With N12, we obtain for the (11-20) surface of Al5PSb4 (R3m) (6.4 Å film) an ionization potential (IP) of 4.76 eV.
Calculations on an ultrathin sheet of monoclinic As4S3Te3 (Cm, #8) (2 ML) with rev-vdW-DF2 (remark: doubtful) yield an ionization potential (IP) of 6.09 eV.
With DFT (LDA), we obtain for the (010) surface of ZrGeO4 (P21/c) (7.0 Å film) an ionization potential (IP) of 7.68 eV.
With DFT (r2SCAN), we obtain for a (11-20) thin film of Ca2SF2 (~10 Å thick, indexed on the ordered crystal's axes, outermost Ca replaced by Pb) an ionization potential (IP) of 5.15 eV.
With LAK, we obtain for rhombohedral Mg3Bi2(0001) (R-3c, #167) (d_slab = 8.6 Å) an ionization potential (IP) of 4.32 eV.
Calculations on orthorhombic Al2AsSb(010) (Pmc2_1, #26) (d_slab = 14.4 Å) with optB88-vdW yield an ionization potential (IP) of 4.78 eV.
Calculations on monoclinic CuCdGaS3(010) (Cm, #8) (d_slab = 5.7 Å) with hybrid DFT (HSE06) yield an ionization potential (IP) of 5.92 eV.
Calculations on monoclinic CuAl2Se3I(010) (Cm, #8) (d_slab = 9.7 Å) with DFT-PBEsol yield an ionization potential (IP) of 5.06 eV.
Calculations on tetragonal Tl2ZnF4(001) (I4/mmm, #139) (d_slab = 20.7 Å) with hybrid DFT (HSE06) yield an ionization potential (IP) of 6.76 eV.
Calculations on rhombohedral Zn5Se3Te2(11-20) (R3m, #160) (d_slab = 8.2 Å) with HSEsol yield an ionization potential (IP) of 6.03 eV.
Calculations on orthorhombic MgCdZnSe3(010) (Imm2, #44) (d_slab = 6.2 Å) with r²SCAN+D3(BJ) yield an ionization potential (IP) of 5.86 eV.
Calculations on a sheet of Fe2Ga2S5 (P63/mmc) (1 layer) with hybrid DFT (HSE06) (remark: not the ground state; doubtful) yield an ionization potential (IP) of 4.98 eV.